DFT results

With hybrid DFT (HSE06), we obtain for As2Se3 in Pbcn a calculated smallest direct gap of 2.35 eV. Experimentally, As2Se3 (phase not stated) has a smallest direct gap of 2.2 eV (single crystal, optical absorption and photoconduction).
With DFT (r2SCAN), we obtain for Sr5GeP2 in P21/c a mass per unit volume of 3.59 g/cm3, an energy relative to the most stable decomposition products of 18 meV atom⁻¹ and an E_coh of 3.47 eV per atom.
With DFT (r2SCAN), we obtain for Ta5Ge in P21/m an E_f of -0.21 eV per atom.
With r²SCAN+rVV10, we obtain for In5ScS4 in P2/m a mass per unit volume of 4.85 g/cm3, an energy relative to the most stable decomposition products of 40 meV atom⁻¹, an E_coh of 3.84 eV per atom and a N(E_F) of 0.11 per eV per atom.